First-principles data

At the GGA-PBEsol level, a neutral tin antisite on the aluminum site (Sn_Al) in AlHN₂Sn (P6̄m2, #187) (30-atom cell) (remark: doubtful) shows a net spin magnetization integrated over the cell of 0.124 μB and a largest atomic spin magnetic moment of 0.015 μB. At the revPBE level, a gallium substitutional on germanium (Ga_Ge) in Ge₃N₈Si₃ (P6̄, #174) (1 in 6) (remark: doubtful: the moment doesn't fit the electron count, so bands are partly filled on this k-mesh) shows a net spin magnetization integrated over the cell of 0.852 μB and a largest atomic spin magnetic moment of 0.231 μB. According to r²SCAN, a neutral Sb-on-In antisite (next to 1 As and 3 Sb) in In2AsSb (P3m1) (36-atom cell) (remark: doubtful) has a net spin magnetization integrated over the cell of 0.487 μB and a largest atomic spin magnetic moment of 0.073 μB. According to r²SCAN+D3(BJ), a neutral gallium antisite on the selenium site (Ga_Se) (site 1 of 2) in ε-GaSe (32-atom cell) (remark: doubtful: the moment doesn't fit the electron count, so bands are partly filled on this k-mesh) has a net spin magnetization integrated over the cell of 0.775 μB and a largest atomic spin magnetic moment of 0.126 μB. At the GGA-PBE level, a neutral vacancy on the aluminum sublattice (V_Al) (site 2 of 3) in Al₃GaO₆ (R3, #146) (40-atom cell) (remark: doubtful) shows a net spin magnetization integrated over the cell of 2.998 μB. At the rev-vdW-DF2 level, a bismuth substitutional on tellurium (Bi_Te) (site 3 of 3) in Mo₂STe₃ (Imm2, #44) (16.7% Bi) (remark: doubtful) shows a net spin magnetization integrated over the cell of 0.102 μB and a largest atomic spin magnetic moment of 0.031 μB. At the WC level, S substituting for Br (site 1 of 2) in Li2BrCl (Imma) (1 in 8) shows a net spin magnetization integrated over the cell of 1 μB and a largest atomic spin magnetic moment of 0.707 μB. At the PBE+D3 level, a zinc substitutional on gallium (Zn_Ga) in GaIn₃S₂Se₂ (P3m1, #156) (under -3% of biaxial strain in the (0001) plane, 1 in 4) (remark: doubtful) shows a net spin magnetization integrated over the cell of 0.000 μB and a largest atomic spin magnetic moment of 0.000 μB. According to rev-vdW-DF2, a neutral vacancy on the tungsten sublattice (V_W) (next to 6 S) in SSeW (P6̄m2, #187) (24-atom cell) (remark: doubtful: the moment doesn't fit the electron count, so bands are partly filled on this k-mesh) has a net spin magnetization integrated over the cell of 0.724 μB and a largest atomic spin magnetic moment of 0.110 μB. At the GGA-PBE level, a neutral vacancy on the lithium sublattice (V_Li) (site 1 of 2) in Al₂GaLi₃O₆ (C2/m, #12) (36-atom cell) (remark: doubtful: the moment doesn't fit the electron count, so bands are partly filled on this k-mesh) shows a net spin magnetization integrated over the cell of 0.822 μB and a largest atomic spin magnetic moment of 0.060 μB. At the GGA-PBE level, an antimony substitutional on selenium (Sb_Se) in Mg₃SSe₂ (I4̄m2, #119) (10% Sb) shows a net spin magnetization integrated over the cell of 0.999 μB and a largest atomic spin magnetic moment of 0.261 μB. According to vdW-DF-cx, N substituting for O in rutile GeO2 (P42/mnm) (1 in 16) has a net spin magnetization integrated over the cell of 1 μB and a largest atomic spin magnetic moment of 0.706 μB. At the LDA level, a lead substitutional on gallium (Pb_Ga) in Al₂Ga₃N₆Sc (P31m, #157) (16.7% Pb) shows a net spin magnetization integrated over the cell of 0.916 μB and a largest atomic spin magnetic moment of 0.143 μB. According to GGA-PBE, a sulfur substitutional on nitrogen (S_N) (site 3 of 4) in GeMg₂N₄Si (Pc, #7) (1 in 16) has a net spin magnetization integrated over the cell of 0.999 μB and a largest atomic spin magnetic moment of 0.210 μB. According to PBE+rVV10L, a neutral vacancy on the oxygen sublattice (V_O) (site 2 of 4) in BaO₉Sr₂Ti₃ (Cmmm, #65) (30-atom cell) (remark: doubtful: the moment doesn't fit the electron count, so bands are partly filled on this k-mesh) has a net spin magnetization integrated over the cell of 1.197 μB and a largest atomic spin magnetic moment of 0.187 μB. At the PBE+D3(BJ) level, a neutral vacancy on the fluorine sublattice (V_F) in Cl₅FMg₃ (P3m1, #156) (36-atom cell) shows a net spin magnetization integrated over the cell of 1 μB and a largest atomic spin magnetic moment of 0.031 μB.